Calculated properties

Compound & Symmetry & Functional & Remark & Volume [Å³/atom] \\
\hline
SrCuF$_3$ & P2/m, monoclinic & PET-MAD-S 1.6 (machine-learned potential) & doubtful: it relaxed to a cell whose proportions differ from the given one's by over 8% & 19.3 \\